DFT results

At the DFT (PBEsol) level, Ru36W54C10 as a non-crystalline solid (structure obtained by quenching the liquid) (remark: a learned potential made the glass) shows a density of states at the Fermi level of 0.71 states/(eV atom).
According to LDA on PBEsol geometries, Co50Ti50 as a non-crystalline solid (quenched from the melt, started from a ferromagnetic spin configuration) (remark: a learned potential made the glass) has a density of states at the Fermi level of 0.98 states/(eV atom).
According to r2SCAN meta-GGA, a free-standing 1.2 nm thick (10-10) film of Al3Ir [P63/mmc, no. 194] (10 atomic planes, top and bottom surfaces terminated by aluminum) (remark: partly reconstructed from the ideal cut) has a density of states at the Fermi level of 0.280 states/(eV atom).
According to PBEsol on rescaled r2SCAN geometries, a free-standing 0.6 nm diameter [010] nanowire of Cu3Al [Pmmn] (with the a axis shorter than b, 12 atoms per repeat, as Al3Cu9) (remark: partly reconstructed from the ideal cut) has a density of states at the Fermi level of 0.489 states/(eV atom).
According to PBEsol + non-self-consistent spin-orbit coupling on rescaled r2SCAN geometries, a free-standing 0.65 nm thick (11-20) film of molybdenum monophosphide [P-6m2, no. 187] (4-atomic-layer slab, ordered F adsorption on the top side at a coverage of 5.6 × 10¹⁴ atoms/cm²) has a DOS(EF) normalised by the number of atoms in the conductor of 0.688 states/(eV atom).
According to DFT (PBEsol), amorphous Ta60Ti15N25 (melt-quenched) (remark: a learned potential made the glass) has a density of states at the Fermi level of 0.60 states/(eV atom).
According to RPBE on rescaled r2SCAN geometries, a free-standing 1.21 nm thick (110) film of elemental rhodium [Fm-3m, no. 225] (9-atomic-layer slab, ordered F adsorption on the top side at a coverage of 9.8 × 10¹⁴ atoms/cm²) (remark: functionals differ widely on its moments) has a DOS(EF) normalised by the number of atoms in the conductor of 1.72 states/(eV atom).
At the DFT (PBEsol) level, randomly placed W atoms on Ta sites in Ta [Im-3m] (12.0 per 100 lattice sites) shows a density of states at the Fermi level of 1.1 states/(eV atom).
According to DFT (PBEsol), randomly placed Zr atoms on Ti sites in titanium disilicide [Fddd, no. 70] (6.2 defects per 100 lattice sites, i.e. 19% of the Ti sublattice) has a density of states at the Fermi level of 0.38 states/(eV atom).
At the PBEsol on rescaled r2SCAN geometries level, a free-standing 0.41 nm thick (100) film of ditantalum silicide [I4/mcm, no. 140] (4 atomic planes, top and bottom surfaces terminated by silicon) shows a density of states at the Fermi level of 0.896 states/(eV atom).
According to RPBE on rescaled r2SCAN geometries, a free-standing 0.69 nm thick (100) film of niobium monoarsenide [I41md, no. 109] (4-atomic-layer slab, ordered N adsorption on the top side at a coverage of 2.4 × 10¹⁴ atoms/cm²) (remark: functionals differ widely on its moments) has a DOS(EF) normalised by the number of atoms in the conductor of 0.710 states/(eV atom).
According to r2SCAN meta-GGA, a free-standing 0.97 nm diameter [110] nanowire of Al3Hf [I4/mmm, no. 139] (tI8 D0₂₂ lattice, 24 atoms per period along the axis, as Al18Hf6) has a density of states at the Fermi level of 0.544 states/(eV atom).